DFT results

Calculations on an isolated pair of neutral Ni and Hf atoms (lowest electronic state found, relative to the separate atoms) with scalar-relativistic PBE0 (remark: not checked against measurements; lacks spin-orbit coupling, which matters here) yield an interatomic potential at 1 Å of 129.4 eV, an interatomic potential at 1.1 Å of 76.60 eV, an interatomic potential at 1.2 Å of 44.97 eV, an interatomic potential at 1.3 Å of 25.97 eV, an interatomic potential at 1.4 Å of 14.54 eV and an interatomic potential at 1.5 Å of 7.580 eV.